DFT results

[DFT-LDA] Be₂BiBr [P3m1, no. 156]: density of states within about 0.2 eV of the Fermi level = 0.164 states/eV per atom
[DFT (PBEsol)] hcp Ag: density of states within about 0.2 eV of the Fermi level = 0.285 states/eV per atom